Calculated properties

crystal	space group	case	functional	remark	mean Fermi velocity [×10⁵ m/s]
LaRu2P2	I4/mmm	DFT-r2SCAN optimised crystal structure	r²SCAN + spin-orbit coupling	-	5.30
B2 CaPd	-	DFT-r2SCAN optimised crystal structure	r²SCAN + spin-orbit coupling	-	8.02
A15 Mo3Sn	-	DFT-r2SCAN optimised crystal structure	PBEsol	-	5.44
YZnGe	P6_3/mmc	DFT-r2SCAN optimised crystal structure	PBEsol	-	5.63
LaPdTl	P-62m	r2SCAN structure	LAK	-	4.33
Zr3As2	Pnma	r2SCAN-relaxed structure, b < c < a	PBEsol	-	2.65
Sc5Pd4Si6	Immm	r2SCAN structure, axes a < b < c	r2SCAN	-	3.68
Pt3Sb2	Ibam	r2SCAN structure, axes c < a < b	LAK	-	7.52
CaPdSn	Pnma	at the r2SCAN equilibrium geometry, lattice constants ordered b < a < c	r²SCAN + spin-orbit coupling	-	6.05
Ba3Cd2Sb4	C2/m	r2SCAN-relaxed structure, b < c < a	HSE06	without dispersion, so weakly bound layers or chains may lie too far apart; its Fermi surface is small, so slight doping could change this greatly; this method found a gap on its coarse mesh, which may be false	3.26
Ti2AlC MAX phase	P6_3/mmc	DFT-r2SCAN optimised crystal structure	LAK	-	5.54
Rh3Te8	R-3	DFT-r2SCAN optimised crystal structure	r²SCAN + spin-orbit coupling	without dispersion, so weakly bound layers or chains may lie too far apart	4.31
γ-TiH	P42/mmc	r2SCAN structure	PBEsol	the lattice has imaginary phonons at 295 K in one or more functionals	2.95
IrGe4	P3_121	DFT-r2SCAN optimised crystal structure	LAK	-	3.80
Zr5AlPb3	P6_3/mcm	DFT-r2SCAN optimised crystal structure	r2SCAN	-	3.39
LaAu2	P6/mmm	DFT-r2SCAN optimised crystal structure	PBEsol	the lattice has imaginary phonons at 295 K in one or more functionals	5.97
YAl2Si2	P-3m1	DFT-r2SCAN optimised crystal structure	r2SCAN	-	8.03
cubic Laves phase Al2La	-	DFT-r2SCAN optimised crystal structure	HSE06	-	4.92
LaNi5P3	Cmcm	r2SCAN structure, axes a < c < b	r2SCAN	-	2.51
ZrCo3B2	P6/mmm	DFT-r2SCAN optimised crystal structure	HSE06	the lattice has imaginary phonons at 295 K in one or more functionals	6.71
CaNiIn2	Cmcm	r2SCAN cell and atomic positions, with b > c > a	LAK	-	6.57
B2 SrCd	-	DFT-r2SCAN optimised crystal structure	PBEsol	-	7.03
Ag5Pb2O6	P-31m	DFT-r2SCAN optimised crystal structure	r²SCAN + spin-orbit coupling	-	5.96
ScRu2	P6_3/mmc	DFT-r2SCAN optimised crystal structure	r²SCAN + spin-orbit coupling	-	3.23
ScOs3B4	Cmcm	r2SCAN structure, axes a < c < b	PBEsol	-	4.01
Ti6Si2B	P-62m	DFT-r2SCAN optimised crystal structure	PBEsol	-	2.92
YZn5	P6/mmm	DFT-r2SCAN optimised crystal structure	LAK	-	8.43
Y5Ir3	P6_3/mcm	DFT-r2SCAN optimised crystal structure	LAK	the structure isn't fully relaxed	3.02
SrCd2Ga2	I4/mmm	DFT-r2SCAN optimised crystal structure	r2SCAN	-	9.70
RhBe	Pm-3m	r2SCAN structure	PBEsol	-	8.02
β-brass (CuZn)	-	DFT-r2SCAN optimised crystal structure	LAK	-	14.1
Pt2Si3	P63/mmc	r2SCAN structure	r²SCAN + spin-orbit coupling	-	9.15